First-principles data

Compound; Case; Method; Remark; Result
W–O bond cleavage in WO2(OH)-OWO2OH (a cluster model of WO3) by OH⁻ in aqueous solution; explicit solvation by 3 extra waters, 1 molar etchant, hydrolytic mechanism; r2SCAN-D4/SMD//B3LYP-D4; "this method missed its lab check; the vibrations don't confirm a saddle; includes the metal's uptake of water; the metal may hold too few waters; forms with a further bridge, which can be much lower, were left out"; Gibbs energy of activation Δ‡G from separated reactants (tungsten–oxygen bond cleavage, T = 25 °C) -87.9 kJ mol⁻¹
aqueous cleavage of the Ti-N bond of Ti(OH)3-NHTi(OH)3 (a cluster model of the oxidised surface of a nitride of Ti) by water (helped by NH3); explicit solvation by 3 extra waters, 1 molar etchant, hydrolytic mechanism; ωB97M-V/SMD//B3LYP-D4; "this method missed its lab check; includes the metal's uptake of water; the metal may hold too few waters; forms with a further bridge, which can be much lower, were left out"; Gibbs energy of activation Δ‡G from separated reactants (titanium–nitrogen bond cleavage, T = 25 °C) -20.4 kJ mol⁻¹
the aqueous cleavage of the In-O bond of InF2(H2O)-OIn(OH)2(H2O) (a cluster model of In2O3) by OH⁻; 3 further explicit waters, etchant at 1 mol/L, hydrolysis; LC-ωPBE-D3(BJ)/SMD//B3LYP-D4; "this method missed its lab check; includes the metal's uptake of water; the metal may hold too few waters; forms with a further bridge, which can be much lower, were left out"; "Gibbs energy of activation Δ‡G from separated reactants (indium–oxygen bond cleavage, T = 25 °C) -51.0 kJ mol⁻¹; Gibbs free energy change from the separated reactants to the product complex at 25 °C -57.8 kJ mol⁻¹"